Computed values

PBEsol predicts that Co4Ga3Sn in P4/mmm has a formation energy of -0.21 eV per atom.
HSE06 predicts that GaAl5P5N in P3m1 has a calculated smallest direct gap of 1.409 eV.
PBEsol predicts that Cu₃I₂ClBr₆ in C2/m has a bulk modulus of 27 GPa.
HSE06 predicts that SrPdAgAsSb in P4/nmm has a calculated band gap of 0.00 eV.
PET-MAD-S 1.6 (machine-learned potential) gives KLiPb2S3 in Cm a shear modulus (Hill average) of 5.52 GPa, a Young's modulus (Hill average) of 13.69 GPa, a Poisson's ratio (Hill average) of 0.239, a longitudinal speed of sound in a polycrystal of 1.957 km/s, a transverse speed of sound in a polycrystal of 1.145 km/s and an elastic Debye temperature of 119.9 K.
PBEsol gives RhCo₃Ni₂Ga₆ in I4/mmm (under biaxial strain of -3% in the (110) plane) a volume of 12.0 Å³ per atom.
PBEsol gives Zn₆S₃Se₂Te in R3m a volume of 21.7 Å³ per atom.
r2SCAN predicts that TiRh4Zn2Ge in P4/mmm (P4/mmm order with 100% unlike pairs) has a volume of 13.6 Å³ per atom.